clean (110) surface of InAs, etch step (*As)2(*AsCl)InCl → the surface without it + InCl(g) (InCl leaving; once the site has reacted with 1 Cl2), 1.57 nm² slab cell
functional: HSE06-D3(BJ)//r2SCAN+rVV10
remark: not checked against measurements; other bonds change too
overall reaction energy to the desorbed products: 2.78 eV
desorption energy (E_des) of the gas-phase product: 1.14 eV

CHCHCH(ads) → CHCHC(ads) + H(ads) on Si-terminated Mo5Si3(110)
functional: RPBE//rev-vdW-DF2
remark: not checked against measurements
reaction energy at infinite separation of the adsorbed species: 0.24 eV

H transfer from adsorbed CH3CH2CH2CH to the Si/Ti-terminated C54-TiSi2(131) surface (unit cell with a < b < c) to give CH3CH2CH2C* and H*
functional: r2SCAN+rVV10//rev-vdW-DF2
remark: not checked against measurements
reaction energy at infinite separation of the adsorbed species: 0.15 eV

H2(ads) → 2 H(ads) on Ir(211) with 9.1 preadsorbed O atoms per nm², slab cell with a surface area of 1.09 nm²
functional: r2SCAN+rVV10//rev-vdW-DF2
remark: not checked against measurements; a pose with a barely broken bond is lower; an adsorbed state may be short-lived; the layer rearranges into a lower form than its reference; the layer has a lower arrangement that the search missed; the search may have missed a lower arrangement of the layer
reaction energy at infinite separation of the adsorbed species: -1.14 eV

Pt(c-CH2CH2CHCHCH2CHCHCH)* → Pt* + c-CH2CH2CHCHCH2CHCHCH* on Pt(111)
functional: r2SCAN+rVV10//rev-vdW-DF2
remark: this method puts whole depositions too far uphill
reaction energy at infinite separation of the adsorbed species: 0.38 eV

HfAl2O5 glass, reaction Hf-O + H2 → Hf-H + H-O of one molecule with one Hf-O bond, one scissile bond of 2.09 Å picked for a low-energy TS, attacked Hf centre bearing 6 O, departing O bearing 2 Al and 1 Hf at 99° and 111° to the scissile bond
functional: r2SCAN on r2SCAN+rVV10 geometries
remark: the same calculation in r2SCAN+rVV10 missed its lab check on reaction energies; a learned potential made the glass; other bonds change too; the search is unsure in glasses with a metal; the attacked bond doesn't fully break
energy of the product minus that of the free molecule plus the empty glass: 1.10 eV

dissociation of adsorbed CH2CCH into adsorbed CH2 and CHC on the Al-terminated NiAl(100) surface
functional: rev-vdW-DF2
remark: not checked against measurements
reaction energy at infinite separation of the adsorbed species: 0.27 eV

reaction TiCpCl2* → TiCl2* + (Cp)* on Si-terminated TiSi(210) (axes b < c < a)
functional: optB88-vdW//rev-vdW-DF2
remark: this method puts whole depositions too far uphill
reaction energy at infinite separation of the adsorbed species: 0.58 eV

Al(CH3)F2(ads) → Al(CH3)F(ads) + F(ads) on Al-terminated Ni2Al3(10-11)
functional: r2SCAN+rVV10//rev-vdW-DF2
remark: this method puts whole depositions too far uphill
reaction energy at infinite separation of the adsorbed species: 0.40 eV

CH2CCH(CH2)O(a) → CH2CH(O)CCH(a) + H(a) on the Rh(100) facet
functional: r2SCAN+rVV10//rev-vdW-DF2
remark: not checked against measurements
reaction energy at infinite separation of the adsorbed species: -0.42 eV

SiH2I2(a) → SiH2I(a) + I(a) on Si-terminated t-WSi2(112) predosed to a coverage of 6.4 Br atoms/nm², slab cell with a surface area of 1.24 nm²
functional: r2SCAN+rVV10//rev-vdW-DF2
remark: not checked against measurements; the surface itself rearranges; the layer rearranges into a higher form than its reference, and a lower one may exist; the layer has a lower arrangement that the search missed
reaction energy at infinite separation of the adsorbed species: 0.50 eV

fluorosilicate glass (SiOF) with 7% F (modelled as Si36F8O68), reaction Si-O + HBr → Si-Br + H-O of one molecule with one Si-O bond, at one 1.62 Å bond picked for a low transition state, with the attacked Si bonded to 1 F and 3 O, and the leaving O to 2 Si at an angle of 133° to the bond
functional: PBE0-D3(BJ) on r2SCAN+rVV10 geometries
remark: the same calculation in r2SCAN+rVV10 missed its lab check on reaction energies; the glass is a bond-switching model
energy of the product minus that of the free molecule plus the empty glass: 0.14 eV

SrTiO3 glass, reaction Ti-O + H2 → Ti-H + H-O of one molecule with one Ti-O bond, minimum encountered when sampling such bonds
functional: PBE0-D3(BJ) on r2SCAN+rVV10 geometries
remark: the same calculation in r2SCAN+rVV10 missed its lab check on reaction energies; a learned potential made the glass; the search is unsure in glasses with a metal; reducing the cations instead may be far more favourable; the attacked bond doesn't fully break
energy of the product minus that of the free molecule plus the empty glass: -0.10 eV

wurtzite ZnO(0001) with a bridging hydroxyl coverage of 5.6 OH/nm², reaction OH* + NH3 → NH2* + H2O (surface group's replacement), in-plane supercell area 1.08 nm²
functional: RPBE//r2SCAN+rVV10
remark: not checked against measurements; the polar slab has an unscreened field; the product isn't quite the equation's
reaction energy from separated reactants to separated products: 0.37 eV
reaction energy from separated reactants to adsorbed products, before desorption: -0.28 eV
E_des of the gaseous product: 0.65 eV

Al(CH3)Cl2* dissociation into AlCl2* and CH3* on the Al/Ru-terminated RuAl(110) surface
functional: r2SCAN+rVV10//rev-vdW-DF2
remark: this method puts whole depositions too far uphill; the slab's lower magnetic state isn't used
reaction energy at infinite separation of the adsorbed species: 0.01 eV

clean (110) surface of GaP, etch step (*P)2(*PH)GaBr → the surface without it + GaBr(g) (GaBr leaving; once the site has reacted with 1 HBr), 1.25 nm² slab cell
functional: r2SCAN+rVV10
remark: not checked against measurements
overall reaction energy to the desorbed products: 3.33 eV
desorption energy (E_des) of the gas-phase product: 1.32 eV

the reaction CF2CCHC(CF2)O* → CFCCHC(CF2)O* + F* on Al/Cu-terminated θ-CuAl2(101)
functional: RPBE//rev-vdW-DF2
remark: not checked against measurements; the surface itself rearranges
reaction energy at infinite separation of the adsorbed species: -1.15 eV

*N2O → *NO + *N on CH2CHCH2*-precovered Ru(0001), 2.9 CH2CHCH2* nm⁻², slab cell with a surface area of 1.02 nm²
functional: rev-vdW-DF2
remark: not checked against measurements
reaction energy at infinite separation of the adsorbed species: -2.05 eV

the reaction SiHBr* → SiBr* + H* on Si-terminated HfSi(210) (axes b < c < a)
functional: r2SCAN+rVV10//rev-vdW-DF2
remark: not checked against measurements
reaction energy at infinite separation of the adsorbed species: 0.25 eV

Si(100)-(2×1), with one NH2 and one H on each dimer, and every NH2 on the same side of the row, reaction N-H* + SiH2(NEt2)2 → N-SiH2(NEt2)* + HNEt2 (first ligand exchange), 1.18 nm² cell
functional: HSE06-D3(BJ)//r2SCAN+rVV10
remark: not checked against measurements; the by-product is still bonded
reaction energy from isolated reactants to adsorbed products (before desorption): -0.15 eV
desorption energy E_des of the gaseous product: 0.25 eV

CH3CH2CH3(a) → CH3CHCH3(a) + H(a) on the W(110) facet
functional: optB88-vdW//rev-vdW-DF2
remark: not checked against measurements
reaction energy at infinite separation of the adsorbed species: -0.31 eV

a-SiBCN (8 at.% H, Si28B24N54C8H10 supercell), reaction B-C + HBr → B-Br + H-C of one molecule with one B-C bond, cleavage of one 1.72 Å bond chosen for a low-lying transition state, between an attacked B bonded to 1 N and 2 C and a leaving C bonded to 4 B at 87°, 109° and 119° to the cleaved bond
functional: PBE0-D3(BJ) on r2SCAN+rVV10 geometries
remark: the same calculation in r2SCAN+rVV10 missed its lab check on reaction energies; the glass is a bond-switching model; this glass's gap and easiest reactions may be those of defects; the molecule splits at another bond first
energy of the product minus that of the free molecule plus the empty glass: -1.18 eV

As2Se3 glass, reaction Se-Se + H2 → Se-H + H-Se of one molecule with one Se-Se bond, site-averaged over 3 representative bonds
functional: rev-vdW-DF2 on r2SCAN+rVV10 geometries
remark: the same calculation in r2SCAN+rVV10 missed its lab check on reaction energies; a learned potential made the glass; many such bonds gave no path
energy of the product minus that of the free molecule plus the empty glass: 0.26 eV

hydroxylated rutile SnO2(110), with 4.7 terminal OH and 4.7 bridging OH per nm², reaction O-Ga(NMe2)2* + H2O → O-Ga(NMe2)(OH)* + HNMe2 (co-reactant's ligand exchange; following O-H* + Ga(NMe2)3 → O-Ga(NMe2)2* + HNMe2; the grafted Ga is bonded to one O and one OH of the surface), 1.29 nm² cell
functional: rev-vdW-DF2//r2SCAN+rVV10
remark: not checked against measurements; other bonds change too; sensitive to the slab's thickness; the reference surface relaxed to a lower form; the starting surface has a lower form; the surface rearranged as it relaxed
reaction energy from separated reactants to separated products: 1.10 eV
reaction energy for the lowest-energy site found, between separated reactants and separated products: -0.11 eV
reaction energy from separated reactants to adsorbed products, before desorption: -0.72 eV

amorphous Si3N4 with 4.3 F and 4.3 NH per nm², etch step (*N)3SiF + Cl(g) → (*N)2SiClF + *N• (Cl• breaking the Si-N back bond, from the Si side), at a site with one Si that starts bonded to F at 1.58, N at 1.73, N at 1.77 and N at 1.80 Å, whose 1.80 Å bond breaks, 1.16 nm² cell
functional: RPBE//r2SCAN+rVV10
remark: not checked against measurements; its edge-sharing tetrahedra may be unusually reactive; one patch of a glass that a learned potential made; one site of one small amorphous model; the surface is metastable, as it has a lower form; without the halogen atom's spin-orbit coupling
ΔE (separated reactants → product): -1.12 eV

the reaction HCOOH* → COOH* + H* on Mo(110) precovered with 2.3 acac per nm², 1.75 nm² cell, acac: acetylacetonate
functional: r2SCAN+rVV10//rev-vdW-DF2
remark: not checked against measurements; the layer has a lower arrangement that the search missed
reaction energy at infinite separation of the adsorbed species: -0.73 eV

reaction MoH2(NH3)Cp2* → MoH(NH3)Cp2* + H* on Mo/N-terminated β-Mo2N(001)
functional: RPBE//rev-vdW-DF2
remark: this method puts whole depositions too far uphill; an adsorbate's ring lies on the surface, and has nearly left its metal
reaction energy at infinite separation of the adsorbed species: 0.10 eV

fluorinated α-Al2O3 (0001) surface with an F coverage of 15.3 nm⁻², ligand transfer F* + GaCl3 → Cl* + GaFCl2, which hands Cl to a top Al atom (originally bonded to 3 O and 3 F), 1.37 nm² slab cell
functional: r2SCAN+rVV10
remark: not checked against measurements; a surface atom is also pulled from its site; the product has a lower form
reaction energy from the separated reactants to the separated products: 3.22 eV
desorption energy (E_des) of the gas-phase product: 1.60 eV

otherwise clean Ge(001)-2×1 with one P atom as the first atom's dimer partner, reaction Cl* + H* → HCl(g) (recombinative desorption) at neighbouring atoms of two dimers in one row (Ge-Cl and Ge-H), in-plane supercell area 2.56 nm²
functional: HSE06-D3(BJ)//r2SCAN+rVV10
remark: not checked against measurements; its electronic state is in doubt
reaction energy ΔE_r to the isolated products: 2.11 eV
E_des of the gaseous product: 0.29 eV

hydroxylated monoclinic HfO2(-111), with 2.3 terminal OH and 2.3 bridging OH per nm², reaction O-H* + CoCp2 → O-Co(C5H5)* + CpH (first ligand exchange), 1.31 nm² cell
functional: r2SCAN+rVV10
remark: not checked against measurements; its electronic state is in doubt
reaction energy from separated reactants to separated products: 0.09 eV
E_des of the gaseous product: 0.24 eV

amorphous Si2N2O surface bearing 1.7 NH2 groups, 3.4 OH groups and 3.4 NH groups per square nanometer, etch step (*NH)(*O)Si(OH)2 + H2O(g) → (*O)Si(OH)3 + *NH2 (H2O breaking the Si-N back bond; once the site has reacted with 1 H2O), four-coordinate Si site, Si-O = 1.62/1.63/1.66 Å and Si-N = 1.71 Å in the initial state, 1.71 Å bond dissociates, 1.18 nm² periodic cell
functional: r2SCAN+rVV10
remark: not checked against measurements; its edge-sharing tetrahedra may be unusually reactive; one patch of a glass that a learned potential made; one site of one small amorphous model; the surface is metastable, as it has a lower form
ΔE (separated reactants → product): 0.81 eV

dissociation of adsorbed Zr(CH3C(CH2)CH3)Cl3 into adsorbed ZrCl3 and adsorbed CH3C(CH2)CH3 on Al-terminated D023-ZrAl3(110)
functional: r2SCAN+rVV10//rev-vdW-DF2
remark: this method puts whole depositions too far uphill
reaction energy at infinite separation of the adsorbed species: 0.62 eV